First-principles data

Ni2Pt (Pnma); r2SCAN meta-GGA; mean Ni Bader volume: 10.6 Å³; mean Pt Bader volume: 16.2 Å³
monoclinic SrSn<sub>5</sub>Te<sub>6</sub> (C2/m); r2SCAN+rVV10; shortest Sn–Te distance: 3.14 angstrom; shortest Sr–Te distance: 3.26 angstrom
tetragonal AcTcPO (P4/nmm); r2SCAN meta-GGA; CIE L*: 58; a* value: 3; CIELAB yellow-blue coordinate b*: -3; CIELAB chroma C*: 5
trigonal CsTlRe<sub>2</sub>O<sub>8</sub> (P-3m1); r2SCAN+rVV10 shifted to the HSE06 gap; n<sub>o</sub>(589 nm): 1.82; refractive index along the c axis at 589 nm: 1.80